First-principles data

[r2SCAN] Fr2Na3H5 (space group C2/m, #12): effective electron mass in the b direction = 0.46 m_0, electron effective mass at 10° from the c axis = 0.54 m_0, electron effective mass at 10° from the normal to the bc plane = 0.69 m_0
[r2SCAN+U] NaAgCrCl6 (space group C2, #5): effective electron mass in the b direction = 5.6 m_0
[r2SCAN] SrCaPdO3 (space group C2/m, #12): effective electron mass in the b direction = 0.18 m_0, electron effective mass at 3° from the normal to the bc plane = 3.4 m_0, electron effective mass at 3° from the c axis = 8.1 m_0
[r2SCAN] K5BiO5 (space group C2/c): electron mass 7° off the [10−1] direction = 0.55 m_0, effective electron mass in the b direction = 0.64 m_0, electron effective mass at 20° from the normal to the bc plane = 0.67 m_0
[r2SCAN+U] MnSc2TiO6 (space group R3, #146): conduction-band effective mass parallel to the ab plane = 6.3 m_0, electron effective mass along c = 8.4 m_0
[r2SCAN] Li3PuS3 (space group R-3, #148): conduction-band effective mass parallel to the ab plane = 9.4 m_0, electron effective mass along c = 38 m_0
[r2SCAN+rVV10] YScSe3 (space group C2): electron mass 2° off the [101] direction = 0.28 m_0, effective electron mass in the b direction = 0.35 m_0, [10−1]-direction electron mass = 1.7 m_0
[r2SCAN] Ta3O7F (space group Cmmm, #65): electron effective mass along c = 0.41 m_0, effective electron mass in the b direction = 0.74 m_0, me*[100] = 0.96 m_0
[r2SCAN] Cu3ZnV4O14 (space group P1, #1): electron effective mass at 6° from the c axis = 2.2 m_0, electron mass 6° off the [1−10] direction = 3.0 m_0, electron mass 19° off the [110] direction = 15 m_0
[r2SCAN+rVV10] Rb2PdI2Br4 (space group I4/mmm, #139): conduction-band effective mass parallel to the ab plane = 1.2 m_0, electron effective mass along c = 0.058 m_0
[r2SCAN+rVV10] CsVOCl4 (space group C2, #5): electron effective mass at 2° from the c axis = 2.4 m_0, effective electron mass in the b direction = 13 m_0
[r2SCAN+U+rVV10] C14H26MnO20S2 (space group P-1): electron effective mass me* (13° off the b-axis) = 2.5 m_0, electron effective mass at 13° from the normal to the bc plane = 3.5 m_0
[r2SCAN] NaBe2GaCl6 (space group C2/c, #15): electron effective mass at 20° from the c axis = 2.0 m_0, electron mass 5° off the [101] direction = 5.0 m_0, effective electron mass in the b direction = 5.3 m_0
[r2SCAN+rVV10] KVS2 (space group C2/c, #15): electron effective mass at 14° from the a axis = 4.7 m_0, effective electron mass in the b direction = 7.0 m_0, electron effective mass at 14° from the normal to the ab plane = 16 m_0
[r2SCAN] Na3CePu2S6 (space group C2/m, #12): effective electron mass in the b direction = 8.1 m_0, me*[100] = 13 m_0
[r2SCAN+rVV10] Zn2PuBr8 (space group C2/m, #12): electron effective mass along c = 5.1 m_0
[r2SCAN] Ca2WO5 (space group Pnma): effective electron mass in the b direction = 0.50 m_0, me*[100] = 5.9 m_0, electron effective mass along c = 8.1 m_0
[r2SCAN+rVV10] ordered BaTe0.5Se0.5 (space group Pmmn, #59): effective electron mass in the b direction = 0.36 m_0, me*[100] = 0.42 m_0, electron effective mass along c = 0.46 m_0
[r2SCAN+U+rVV10] TlMnBrCl2 (space group P4/mmm, #123): conduction-band effective mass parallel to the ab plane = 0.33 m_0, electron effective mass along c = 0.60 m_0
[r2SCAN] strontium lithium nitridoaluminate (space group P-1, #2): electron effective mass at 26° from the normal to the bc plane = 0.45 m_0, electron mass 8° off the [011] direction = 0.70 m_0, electron mass 14° off the [1−11] direction = 0.74 m_0
[r2SCAN] PbAlSbO6 (space group P-31c, #163): conduction-band effective mass parallel to the ab plane = 0.22 m_0, electron effective mass along c = 0.18 m_0
[r2SCAN] NaSb3F10 (space group P6_3, #173): conduction-band effective mass parallel to the ab plane = 2.2 m_0, electron effective mass along c = 3.1 m_0
[r2SCAN] ScCmO3 (space group Pnma): effective electron mass in the b direction = 2.8 m_0, me*[100] = 2.8 m_0, electron effective mass along c = 4.7 m_0
[r2SCAN] Ba3SiN3H (space group Cmce, #64): effective electron mass in the b direction = 1.0 m_0, me*[100] = 2.2 m_0, electron effective mass along c = 3.8 m_0
[r2SCAN+U+rVV10] CsYMnI6 (space group P312): conduction-band effective mass parallel to the ab plane = 1.2 m_0, electron effective mass along c = 6.2 m_0
[r2SCAN+rVV10] C34H22N4O8 (space group P-1, #2): effective electron mass in the b direction = 5.9 m_0
[r2SCAN] BiMg2RhO6 (space group R3, #146): conduction-band effective mass parallel to the ab plane = 0.38 m_0, electron effective mass along c = 0.36 m_0
[r2SCAN+U] Mn2CrTaO6 (space group R3, #146): conduction-band effective mass parallel to the ab plane = 2.9 m_0, electron effective mass along c = 1.5 m_0
[r2SCAN] KRuIrO6 (space group P312, #149): conduction-band effective mass parallel to the ab plane = 10 m_0, electron effective mass along c = 6.4 m_0
[r2SCAN+U+rVV10] AgFe2Cl8 (space group C2/m, #12): electron effective mass along c = 7.3 m_0, electron effective mass perpendicular to the bc plane = 22 m_0, effective electron mass in the b direction = 23 m_0
[r2SCAN] Ba2SnO2Se2 (space group I4/mmm, #139): conduction-band effective mass parallel to the ab plane = 0.36 m_0, electron effective mass along c = 0.12 m_0
[r2SCAN] Cs3AgCa2F9 (space group C2/m): electron effective mass at 14° from the normal to the bc plane = 29 m_0